DFT results

ScAgGa [P-6m2, No. 187], +1.5% [1-100] uniaxial strain by HSE -> calculated bandgap 0.00 eV
BaSr$_2$MgSi$_2$O$_8$ [P-3m1, No. 164] by r²SCAN -> lowest zone-centre optic mode frequency (negative when imaginary) 72.72 cm⁻¹
Ca3Al4Ga2 [P-62m] by MACE-MPA-0 (machine-learned potential) -> isotropic shear modulus μ (Hill approximation) 29.34 GPa, Young's modulus (Voigt–Reuss–Hill average) 73.10 GPa, elastic stiffness c11 80.28 GPa, elastic stiffness c12 24.55 GPa, elastic stiffness c13 35.23 GPa, elastic stiffness c33 82.42 GPa
ordered Hf$_3$Te$_{0.5}$Se$_{1.5}$ [Amm2, No. 38], +1% (001) biaxial strain by r2SCAN+rVV10 -> average DOS within approximately ±0.2 eV of the Fermi level 0.332 states/eV per atom, energy relative to the unstrained structure 3.439 meV atom⁻¹, mean in-plane stress σ$_∥$ (positive = tensile) 2.466 GPa
Li$_4$SrN$_2$ [I4$_1$/amd, No. 141] by PET-OMAD-S (machine-learned potential) -> lowest zone-centre optic mode frequency (negative when imaginary) 72.96 cm⁻¹
SiC [P42/mnm], -0.8% biaxial strain in the (001) plane by r²SCAN -> out-of-plane strain normal to (001) 0.259 %
Mg$_3$PBrI$_2$ [Pm, No. 6] by r2SCAN+SOC -> average volume per atom 33.1 Å³ per atom
Hg3SnSeTe3 [P4/mmm] by r²SCAN -> D$_{calc}$ 8.738 g/cm³, average nearest-neighbor distance ⟨d$_{NN}$⟩ 2.920 Å, a-axis lattice constant 4.323 Å, c 12.02 Å, average Hg-site bond length (6 nearest neighbors) 3.031 Å